We ran r2SCAN on a Zn atom (bonded to 5 O; to 4 O without the defect; 2.64 Å from the defect) at interstitial H (charge -1; as a hydroxyl; nearest metals Zn at 2.4 Å, In at 2.5 Å, Zn at 2.6 Å, In at 2.8 Å and In at 3.1 Å) in amorphous In-Zn oxide (In:Zn = 2:1) (remark: such values missed their lab check; a learned potential made the glass; metals trap two of the electrons, and in HSE06 such forms are almost never as stable as charge +1; includes a lasting rearrangement of the glass) and found that its ⁶⁷Zn quadrupole coupling constant (C_Q) is 22.2 MHz and its asymmetry parameter η of the electric field gradient tensor is 0.39.